First-principles data

PBEsol (partly with r²SCAN force constants) + T-matrix and Boltzmann transport predicts that a phosphorus interstitial (P_i) in 3C-CSi (No. 216) (+1 charge state, 1 × 10²⁰ defects per cm³, excluding phonon scattering by free carriers) (remark: the same calculation in r2SCAN missed its lab check on dopants that give free carriers; the defect's scattering is probably a little low; may not be converged in the phonon mesh; from a small supercell, whose images affect the defect strongly) has a lattice thermal conductivity at 300 K with defect scattering from force-constant changes only (defect mass neglected) of 186 W/(m·K).

HSE06 (partly with r²SCAN force constants) + T-matrix and Boltzmann transport predicts that arsenic on the oxygen site (AsO) in rhombohedral GaInO4Zn (No. 160) (direction-averaged, ordered crystal model, O site in a 1 Ga/3 Zn coordination shell, defect charge q = -1, N_def = 1×10^20 cm^-3, phonon-electron scattering omitted) (remark: the same calculation in r2SCAN missed its lab check on dopants that give free carriers; the defect's scattering is probably a little low; the change in the bonds probably reaches beyond the atoms calculated; the real, disordered material conducts heat much less well) has a phonon thermal conductivity k_ph at 300 K for a Casimir length of 20 nm of 4.66 W/(m·K), a phonon thermal conductivity k_ph at 300 K for a Casimir length of 100 nm of 7.33 W/(m·K) and a phonon thermal conductivity k_ph at 300 K for a Casimir length of 1000 nm of 11.6 W/(m·K).

PBEsol (partly with r²SCAN force constants) + T-matrix and Boltzmann transport predicts that lead on the zinc site (PbZn) in zincite (OZn) (neutral, defect concentration 1 × 10²⁰ cm⁻³) (remark: the same calculation in r2SCAN missed its lab check) has an in-plane (⊥ c) lattice thermal conductivity at 300 K of 23.1 W/(m·K) and a phonon thermal conductivity parallel to the c-axis at T = 300 K of 27.2 W/(m·K).

PBEsol (partly with r²SCAN force constants) + T-matrix and Boltzmann transport predicts that a copper interstitial (Cu_i) in zinc-blende GaSb (No. 216) (+1 charge state, 1 × 10²⁰ defects per cm³, excluding phonon scattering by free carriers) (remark: the same calculation in r2SCAN missed its lab check on dopants that give free carriers; the defect's scattering is probably a little low; the host's gap nearly or wholly closes in this functional) has a lattice thermal conductivity at 300 K with defect scattering from force-constant changes only (defect mass neglected) of 21.7 W/(m·K).